DFT results

At the PBEsol + a wind-force scattering model level, the hop of a single Re impurity into an adjacent Ag vacancy in cubic silver (Fm-3m, #225) (2.9 Å jump with fractional vector 0, 0.5, 0.5) (remark: the same calculation in r2SCAN missed its lab check; the functionals differ widely; not relaxed in its magnetic state) shows a wind effective charge–resistivity product K for current along the hop direction (negative if the atom is pushed with the electrons) of -809 μΩ·cm.
At the RPBE level, the Al adatom on Al-terminated D513 Cu2Al3(0001) (ideal cut) (remark: not checked against measurements; another, rearranged cut of this plane is lower; this ideal face wouldn't be stable in equilibrium) shows a 300 °C effective formation energy referred to the bulk crystal at stoichiometry of -0.04 eV.